We ran r2SCAN+U fit to orders on Fe2ScF9 (P-3m1) and found that its magnon bandwidth from energy mapping is 35 meV, its paramagnetic Curie temperature θp by total-energy mapping of magnetic orders is -335 K and its magnon velocity from energy mapping is 11.9 km/s.

We ran r2SCAN+U fit to orders on CoFeF6 (P-1) and found that its magnon bandwidth from energy mapping is 101 meV, its paramagnetic Curie temperature θp by total-energy mapping of magnetic orders is -745 K, its magnon velocity from energy mapping is 27.9 km/s and its Néel temperature in the mean-field approximation from a fit to the energies of magnetic configurations is 730 K.